Compound  Space group  System  Method  Electron affinity [eV]
CuLi3Cl4 (11-20)  No. 160  9.5 Å thick film  HISS  1.91
InSb3Se6 (010)  No. 11  8.2 Å thick film  HSE06  3.88
Sn3S4Se2  C2/m  sheet, 2 layers  rev-vdW-DF2  5.50
NiSiSe (010)  No. 29  11.4 Å thick film  r2SCAN+rVV10  5.11
SnKFI2  No. 11  two-dimensional crystal, 2 ML  LDA  3.07
Ca3N2  P-3m1  (10-11) surface, 8.9 Å film  MS2  1.57
Sb2S3  -  sheet  PBEsol  4.25
CoFeLa2O6 (11-20)  No. 148  5.4 Å thick film  r2SCAN  4.20
Zn3Cd2Se5 (11-20)  No. 160  4.1 Å thick film  PBEsol  3.63
Bi2CuCs5 (11-20)  No. 166  9.7 Å thick film  r2SCAN  1.91
IrSbS (100)  No. 29  6.0 Å thick film  HSE06  4.33
La2CoMnO6  P21/c  (010) surface, 10.8 Å film  HSE06  3.95